- Co3GaSnS2 in R-3m, lead on the gallium site, 1 out of 4: GGA-PBEsol net spin moment of the cell 0.996 μB, largest spin moment on one atom 0.100 μB
- PI3 in R-3, neutral interstitial fluorine atom, calculated in a cell of 32 atoms: PBE+D3(BJ) net spin moment of the cell 1.001 μB, largest spin moment on one atom 0.149 μB
- ordered Ge0.25Si0.75O2 in C2/m, neutral silicon monovacancy (site 2 of 2), calculated in a cell of 36 atoms: GGA-PBEsol (remark: doubtful: the moment doesn't fit the electron count, so bands are partly filled on this k-mesh) net spin moment of the cell 3.163 μB, largest spin moment on one atom 0.316 μB
- Bi2O2Se in I4/mmm, phosphorus on the oxygen site, 1 out of 10: GGA-PBEsol (remark: doubtful) net spin moment of the cell 0.361 μB, largest spin moment on one atom 0.068 μB
- α-MnSO4, neutral manganese monovacancy, calculated in a cell of 36 atoms: GGA-PBEsol net spin moment of the cell 23 μB, largest spin moment on one atom 4.334 μB
- Mg2HfSiAs4 in I-4, aluminum on the silicon site, 1 out of 4: mBJ (remark: doubtful) net spin moment of the cell 0.998 μB
- K2PtH6 in Fm-3m, neutral H vacancy, 36-atom cell: AM05 net spin moment of the cell 1 μB, largest spin moment on one atom 0.361 μB
- calcite-type AlBO3, zinc on the boron site, 1 out of 8: GGA-PBE net spin moment of the cell 1 μB, largest spin moment on one atom 0.172 μB
- La5LuO9 in Cm, N substituting for O (site 2 of 9), 5.56% N: GGA-PBEsol net spin moment of the cell 0.999 μB
- Mg2TaMoO6 in R3, neutral magnesium monovacancy (site 1 of 2), calculated in a cell of 40 atoms: GGA-PBEsol (remark: not the ground state; doubtful: the moment doesn't fit the electron count, so bands are partly filled on this k-mesh) net spin moment of the cell 8.37 μB, largest spin moment on one atom 1.987 μB
- ordered In0.5Ga0.5Se in P-3m1, iron on the gallium site, doped with 25% iron and biaxially strained by -1.2% in the (0001) plane: vdW-DF-cx (remark: doubtful: the moment doesn't fit the electron count, so bands are partly filled on this k-mesh) net spin moment of the cell 1.963 μB, largest spin moment on one atom 1.728 μB
- Ge2Sb2Te5 in Cm, neutral antimony on the tellurium site (site 2 of 5), calculated in a cell of 36 atoms: GGA-PBE (remark: doubtful: the moment doesn't fit the electron count, so bands are partly filled on this k-mesh) net spin moment of the cell 0.762 μB, largest spin moment on one atom 0.207 μB
- AgO4I in I-42m, sulfur on the iodine site, 1 out of 4: r²SCAN+rVV10 (remark: doubtful) net spin moment of the cell 1 μB, largest spin moment on one atom 0.147 μB
- ordered Sc0.5In0.5N in Pm, neutral scandium monovacancy (site 2 of 3), calculated in a cell of 24 atoms: GGA-PBEsol (remark: doubtful: it relaxed to a cell whose proportions differ from the given one's by over 8%) net spin moment of the cell 1.908 μB, largest spin moment on one atom 0.278 μB
- ordered Hf0.25Ti0.75O2 in Cmmm, nitrogen on the oxygen site (site 2 of 3), N doping level: 12.5%: GGA-PBE net spin moment of the cell 1 μB, largest spin moment on one atom 0.469 μB
- Mg3Zn3Se5O in R3, neutral zinc monovacancy (site 1 of 3), calculated in a cell of 24 atoms: PBE+D3 (remark: doubtful: the moment doesn't fit the electron count, so bands are partly filled on this k-mesh) net spin moment of the cell 1.483 μB, largest spin moment on one atom 0.439 μB
- ZrO2 in P42/nmc, phosphorus on the oxygen site, P doping level: 6.25%: GGA-PBEsol net spin moment of the cell 1 μB, largest spin moment on one atom 0.290 μB
- rhombohedral Ca3SiO5 in R3m, neutral calcium monovacancy (site 1 of 3), calculated in a cell of 27 atoms: GGA-PBEsol net spin moment of the cell 2 μB, largest spin moment on one atom 0.506 μB
- ordered Hf0.25Zr0.5Ti0.25O2 in P-42m, yttrium on the zirconium site, 1 out of 4: GGA-PBEsol net spin moment of the cell 0.999 μB, largest spin moment on one atom 0.079 μB
- YIn2AlO6 in R3, cerium on the yttrium site, Ce doping level: 25%: GGA-PBEsol (remark: doubtful: the moment doesn't fit the electron count, so bands are partly filled on this k-mesh) net spin moment of the cell 0.743 μB, largest spin moment on one atom 0.654 μB
- Ti2N2O in Cmc21, neutral native nitrogen interstitial, calculated in a cell of 30 atoms: GGA-PBE net spin moment of the cell 1 μB, largest spin moment on one atom 0.137 μB
- rhombohedral AlLaO3 in R-3c, neutral lanthanum monovacancy, calculated in a cell of 40 atoms: LDA (remark: doubtful: the moment doesn't fit the electron count, so bands are partly filled on this k-mesh) net spin moment of the cell 1.586 μB, largest spin moment on one atom 0.094 μB
- Sr3Sc2Cu2O5S2 in I4/mmm, As substituting for S, 1 in 4: TPSS (remark: doubtful) net spin moment of the cell 0.146 μB, largest spin moment on one atom 0.021 μB
- Hf3ZrS8 in P-3m1, neutral S vacancy (site 2 of 4), 36-atom cell: PBE+D3(BJ) (remark: doubtful) net spin moment of the cell 0.104 μB, largest spin moment on one atom 0.018 μB